According to r2SCAN, Ca3PbCu4As4F4 (#107) has an average volume per atom of 17.0 Å³ per atom.

At the PBEsol level, ordered Ta0.5Nb0.5W(110) surface (#225) (film 6.8 angstroms in thickness) shows a workfunction of 4.81 eV.